DFT results

compound, symmetry, functional, remark, result
NaFeSiBO6, P21, r2SCAN, -, enthalpy of formation -2.24 eV/atom
ErFe3N4, Pnma, r2SCAN, 4f moments left out, maximum on-site magnetic moment 3.31 Bohr magnetons; saturation magnetic polarisation Js 0.00 T